Q: What does r2SCAN meta-GGA give for an O atom (bonded to 2 Ga and 1 Zn; to 1 In, 2 Ga and 1 Zn without the defect; 2.56 Å from the defect) at an O vacancy with one H 2.8 Å away (charge -1; as H on metal; the missing O was bonded to 1 In, 1 Ga and 2 Zn; the metals nearest to the vacant site are Ga at 1.5 Å, In at 1.8 Å, Zn at 2.7 Å, Zn at 2.9 Å and Zn at 3.0 Å) in amorphous In-Ga-Zn oxide (In:Ga:Zn = 3:1:2) (remark: not checked against measurements; a learned potential made the glass; it may ionize in a larger cell; metals trap two of the electrons, and in HSE06 such forms are almost never as stable as charge +1; without the cell's charged background, about 0.2 eV higher per unit of positive charge; with the core hole its sign may differ)?
A: The initial-state O 1s binding-energy shift (relative to its element's mean in the defect-free film) is -0.26 eV and the initial-state O 1s binding-energy shift (relative to the same atom without the defect) is -0.09 eV.